Simulation summary

[DD-RSH-CAM] Al₇BN₈ (Cm, no. 8), gold on the boron site (AuB), an ordered alloy (remark: spin-orbit coupling matters here, and is left out; less sure for a partly filled d or f shell): transition level above valence band (-1/-2) = 2.77 eV, transition level below conduction band (-1/-2) = 3.12 eV
[DFT-HSE06] V_O with added S near the a-SiO₂/a-InGaZnO₄ interface, 6.4 Å into the amorphous InGaZnO4 from interface 1 (remark: one site in one model): net spin moment (charge state +2) = 0.00 μB, length of the S atom's shortest bond, to O (charge state +2) = 1.628 Å, intrinsic atomic orbital (IAO) charge of the S atom (charge state +2) = 0.28 e
[r2SCAN with half a core hole] amorphous multicomponent oxide with In, Ga and Zn cations in a mole ratio of 10:1:1, O atom (neighbours Ga at 1.86 Å (which has 4 O), In at 2.03 Å (5 O), In at 2.10 Å (6 O)), defect-free, quenched sample 7, 1 eV broadening, energy scale calibrated to ZnO's measured peak (remark: such values missed their lab check; a learned potential made the glass): onset of the O K-edge absorption (where the cross-section reaches 0.25 Mb) = 531.56 eV, centroid of the O K-edge absorption (over 528 to 548 eV) = 538.83 eV, peak energy of the O K-edge absorption (1st of 2 peaks) = 534.2 eV, peak energy of the O K-edge absorption (2nd of 2 peaks) = 539.1 eV
[transition-state theory on r2SCAN+rVV10] hydrogenated amorphous silicon, with 10% H (modelled as H12Si108), reaction Si-H + NH3 → Si-NH2 + H2 of one molecule with one Si-H bond, at one 1.5 Å bond picked for a low transition state, with the attacked Si bonded to H at 1.50, Si at 2.32, Si at 2.36 and Si at 2.37 Å, and the leaving H to 1 Si (remark: not checked against measurements; a learned potential made the glass; some cells of the glass have a lower form; may be several orders of magnitude too high; the highest of 2 saddles; no tunnelling or back reaction): log10 of the rate per bond in s⁻¹ (in equilibrium with the gas at 1 bar, 25 °C) = -6.8
[DFT-PBEsol] BaTiO₃ in the perovskite structure with 1 Nb and 1 N substituting for Ti and O, respectively, per 8 f.u., lowest arrangement found, stress-free, space group Cm, pseudocubic axes a ≤ b ≤ c (remark: the same calculation in PBEsol on the r2SCAN+rVV10 structure missed its lab check): optical permittivity along a = 6.08, optical permittivity along b = 6.08, optical permittivity along c = 6.02
[DFT-HSE06] free-standing 2H-WSe₂ monolayer with an adsorbed As atom (remark: the same atoms are lower as another defect; not checked against measurements): binding energy of the free neutral atom to the sheet (positive if bound) = 0.03 eV
[harmonic transition-state theory on optB88-vdW//rev-vdW-DF2] WCl₅* dissociation into WCl₄* and Cl* on the Si-terminated (112) surface of tetragonal WSi₂ with 5.6 preadsorbed I atoms per nm², 1.24 nm² cell (remark: the same calculation in rev-vdW-DF2 missed its lab check on clean surfaces' barriers; the surface itself rearranges; the layer rearranges into a higher form than its reference, and a lower one may exist; the layer has a lower arrangement that the search missed; may include a further rebuilding of the surface; may be too fast, as any rise to the separated fragments isn't counted): log10 of the forward rate constant in s⁻¹ (200 °C) = 9.6, log10 of the forward rate constant in s⁻¹ (300 °C) = 10.1, log10 of the forward rate constant in s⁻¹ (400 °C) = 10.5
[optB88-vdW//rev-vdW-DF2] reaction Cu(hfac)(vtms)(g) + 21/8 O3(g) → Cu(s) + vtms(g) + 5/4 CF4(g) + 7/8 CO2(g) + 23/8 CO(g) + 21/8 O2(g) + HF(g), hfac: hexafluoroacetylacetonate, vtms: vinyltrimethylsilane, SiC5H12 (remark: this method missed its lab check, putting depositions too far uphill): electronic reaction energy = -7.03 eV, reaction free energy with each gas at 1 bar (200 °C) = -11.78 eV, reaction free energy with each gas at 1 bar (300 °C) = -12.71 eV, reaction free energy with each gas at 1 bar (400 °C) = -13.62 eV
[RPBE//rev-vdW-DF2] Cu(C2H4) adsorbed on Al/Cu-terminated η2-CuAl(001) (axes b < c < a) (remark: the same calculation in rev-vdW-DF2 missed its lab check): formation energy (against Cu(s), CH4(g) and H2(g)) = 2.28 eV
[r2SCAN+rVV10 on rev-vdW-DF2 geometries] unpassivated (010) face of β-Ga₂O₃, ordered monolayer of the carboxylic acid C5H10O2 (R-COOH → RCOO* + H*, R = butyl, H* on a surface anion), 4.37 molecules per nm², 3 per cell (remark: this kind of calculation missed its lab check; such changes were mostly too negative): change in work function on coating (the step in the vacuum level, with no band bending) = -1.65 eV
[DFT-PBEsol] HfO₂(-111) (monoclinic, clean surface), band of the rock of CH3 bonded to Si (the highest in wavenumber of 3 such; 3 modes per cell) at the reacting site after the step SiMe3Cl → SiMe3* + Cl*, 1.3 nm² cell (remark: such values missed their lab check in r2SCAN+rVV10; the product may have lower forms): harmonic wavenumber (intensity-weighted mean) = 828 cm-1
[DFT-r2SCAN] amorphous In-Zn oxide (In:Zn = 1:2), Zn atom (bonded to 4 O; 3.52 Å from the defect) at interstitial H (charge -1; as H on metal; nearest metals Zn at 1.7 Å, Zn at 1.7 Å, Zn at 2.6 Å, Zn at 2.7 Å and Zn at 2.9 Å) (remark: such values missed their lab check; a learned potential made the glass; usually not the lowest form at this charge; includes a lasting rearrangement of the glass): quadrupole coupling C_Q of ⁶⁷Zn = 24.8 MHz, field-gradient asymmetry η = 0.32
[HSE06 on r2SCAN geometries] amorphous In-Zn-O with In:Zn = 1:3, Zn atom (bonded to 3 O and 1 H; to 4 O without the defect; 1.78 Å from the defect) at an O vacancy holding one H (charge +1; as H on metal; the missing O was bonded to 4 Zn; nearest metals Zn at 1.9 Å, Zn at 2.0 Å, Zn at 2.1 Å, Zn at 2.7 Å and Zn at 3.4 Å) (remark: such values missed their lab check; a learned potential made the glass): quadrupole coupling C_Q of ⁶⁷Zn = -16.0 MHz
[RPBE on rescaled r2SCAN geometries] Mo (Im-3m), Ru-Ru pair (Ru on Mo's site), 108-site supercell, 2.95 Å apart, on lattice sites 3.15 Å apart, sharing 4 host neighbours (remark: the same calculation in r2SCAN missed its lab check on indium's pairs in Cu and Ag): binding energy (positive if they attract) = 0.073 eV
[DFT-r2SCAN] F at the Σ13 (510)[001] symmetric tilt grain boundary in bcc W, 1.3 solute atoms per nm² (remark: this method missed its lab check): segregation energy from its most stable site in bulk W (negative if bound) (most stable site) = -3.70 eV
[HSE06+D3(BJ)//r2SCAN+rVV10] Nb_4 on single-layer MoSe₂, lowest form found, unreacted with the surface (remark: the same calculation in r2SCAN+rVV10 missed its lab check; rests on an intact structure that is metastable against reacting with the surface): energy to split into adsorbed clusters of 2 and 2 atoms = 4.26 eV